Computed values

an O vacancy near the interface of SiO2 on the polar faces of 4H-SiC, 4.0 Å into the amorphous SiO2 from interface 1, the Si face, (0001), of 4H-SiC against SiO2, at a site bonded to 2 Si; HISS (remark: one site in one model; a nearby site is lower; a lower state of another sort isn't counted; the same calculation in HSE06 missed its lab check); +2/0 CTL referenced to the 4H-SiC VBM 0.05 eV